DFT results

When the reaction O-MoCl4* + H2 → O-MoHCl3* + HCl (co-reactant's ligand exchange; following O-H* + MoCl5 → O-MoCl4* + HCl; the grafted Mo is bonded to one O of the surface) on α-cristobalite SiO2(101) with 4.9 single silanols per nm² (1.63 nm² cell) is calculated with RPBE//r2SCAN+rVV10 (remark: not checked against measurements), the adsorption energy before reaction (negative if bound) is 0.04 eV, the energy of the separated products relative to the separated reactants is 0.62 eV, the reaction energy from separated reactants to adsorbed products, before desorption is 0.89 eV and the desorption energy of the volatile product is -0.27 eV.
When the etch step (*Si)2(*SiH)Si(OCH3) + H2O(g) → (*Si)2Si(OCH3)(OH) + *SiH2 (H2O breaking the Si-Si dimer bond) on H/Si(100)-(2×1) with H-Si-Si-H dimers (1.18 nm² supercell) is calculated with r2SCAN+rVV10 (remark: not checked against measurements), the reactant adsorption energy (negative if bound) is -0.36 eV and the E(product) − E(separated reactants) is -1.06 eV.
When the reaction H2O(g) → OH* + H* (dissociative adsorption) at the two atoms of one dimer (bare Ge and bare Ge) on clean (001) surface of silicon with 2×1 periodicity (surface cell area 2.36 nm²) is calculated with HSE06-D3(BJ)//r2SCAN+rVV10 (remark: not checked against measurements; the adsorbed state is at another site), the adsorption energy before reaction (negative if bound) is -0.87 eV.